First-principles data

compound & symmetry & case & theory & ionization potential [eV] \\
\hline
thortveitite-type Sc2Ge2O7(110) surface & - & - & r2SCAN & 7.68 \\
monoclinic Au3GdO6(001) surface & C2/c & - & r2SCAN & 6.60 \\
MgHgZn2S4 & I-42m & (102) surface & r2SCAN & 6.32 \\
TlNbSe3 & Pnma & (001) surface & r2SCAN+rVV10 & 5.31 \\